DFT results

| crystal | case | functional | remark | result |
|---|---|---|---|---|
| monoclinic ZrO2 | Be substitutional on Zr (Be_Zr), charge -1, spin 1/2, about C1 symmetry | PBEsol on HSE06 geometries | this charge is never the stable one | total beryllium spin population 0.00 electrons; total oxygen spin population 1.02 electrons; total zirconium spin population -0.02 electrons |
| amorphous In-Ga-Zn oxide (In:Ga:Zn = 1:3:6) | O atom (neighbours Ga at 1.90 Å (which has 4 O), Zn at 1.97 Å (4 O), Zn at 1.98 Å (4 O), Zn at 2.06 Å (3 O); 2.71 Å from the defect) at an O vacancy holding one H (charge +1; as H on metal; the missing O was bonded to 4 Zn; nearest metals Zn at 2.0 Å, Zn at 2.0 Å, Zn at 2.9 Å, Zn at 2.9 Å and Zn at 3.3 Å) | HSE06 ΔSCF on r2SCAN geometries | not checked against measurements; a learned potential made the glass; without the cell's charged background, about 0.2 eV higher per unit of positive charge | core-electron binding energy shift ΔCEBE of O 1s from the O mean in the defect-free film 0.64 eV |
| the product complex of the gas-phase protolysis Hf(N(CH3)2)3Cp + HCl → Hf(N(CH3)2)2CpCl + HN(CH3)2 | singlet | ωB97X-D3(BJ) | - | H–N distance (bond formed in the reaction) 1.02 Å; hydrogen-nitrogen bond order from Mayer analysis for the bond that the reaction forms 0.94 |
| zircon (ZrSiO4) | H–Al complex (H_i–Al_Si), charge -1, spin 1/2, about C1 symmetry, nucleus: O with 1 Si at 1.61 Å and 2 Zr at 2.17 to 2.19 Å, 2.17 Å from the atom with the most spin | DD-PBE0 on HSE06 geometries | this charge is never the stable one; the sign means little, as η is near 1 | quadrupolar coupling constant χ of oxygen-17 -2.79 MHz |
| amorphous ZrO2 on amorphous Al2O3 | Zr atom (bonded to 7 O at 2.06 to 2.28 Å; 3.3 Å from the defect's centre; 4.9 Å into the amorphous ZrO2 from the other interface) at interstitial H (charge +1; 5.1 Å into the amorphous ZrO2 from the interface) in a stack | PBEsol ΔSCF on HSE06 geometries | atoms' shifts narrowly missed their lab check; one small model of the interface; includes a wider rearrangement of the stack | XPS binding-energy shift of Zr 3d from the same atom's defect-free value 0.06 eV; initial-state Zr 3d binding energy shift relative to the same atom in the defect-free structure 0.07 eV; final-state contribution to the Zr 3d core-level shift relative to the same atom without the defect -0.01 eV |
| otherwise Cl-terminated Ge(001)-2×1 | band of the Ge-H stretch of GeH bonded to three Ge (one mode per cell) at the reacting site after the step SiH4(g) → SiH3* + H* (at the two atoms of one dimer (bare Ge and bare Ge)), 2.6 nm² cell | r2SCAN+rVV10 | the product may have lower forms | average interatomic distance in the bonds that stretch 1.535 Å; Cartesian IFC between the bonded atoms in the bond direction 15.7 eV/Å² |
| V_O with added S near the a-SiO2/a-InGaZnO4 interface | 0.8 Å into the amorphous InGaZnO4 from interface 1 | HISS | one site in one model; a lower structure may be missing; the passivant doesn't stay bonded at the defect; includes a wider rearrangement of the stack; an unsure charge correction; its depth differs with its charge; not checked against measurements | detachment energy of sulfur as a free atom when the Fermi level lies at the valence band edge of amorphous InGaZnO4 13.73 eV; energy gain on capture of a free S atom (positive if bound), Fermi level at the centre of the a-InGaZnO4 gap 6.62 eV |
| solid BiGa(tBu)3(Et)3 | molecular crystal, space group P21/c, 4 formula units per primitive cell | r2SCAN-D4//rev-vdW-DF2 | the same calculation in rev-vdW-DF2 missed its lab check on differences between like compounds | vibrationless sublimation energy Δ_subE at 0 K 111.6 kJ/mol; enthalpy of sublimation at 298 K, estimated as the static sublimation energy minus 2RT 106.6 kJ/mol; van der Waals (D4) contribution to the static-lattice sublimation energy 78.3 kJ/mol |